CoAg$_2$Cu$_3$(10$\bar{1}$0) slab [No. 164], 9.2 Å film | LDA (remark: doubtful: it includes the strain energy of another functional's geometry) | γ$_{surf}$: 1.64 J m⁻²
NbNi$_3$(0001) slab [No. 166], 19.2 Å film | HSE06 (remark: doubtful: it includes the strain energy of another functional's geometry) | γ$_{surf}$: 2.29 J m⁻²
ScRuNiZn(110) slab [No. 216], 8.6 Å film | PBEsol | γ$_{surf}$: 1.70 J m⁻²
Rb$_2$RhF$_6$(11$\bar{2}$0) slab [No. 164], 5.9 Å film | PBEsol | γ$_{surf}$: 0.30 J m⁻²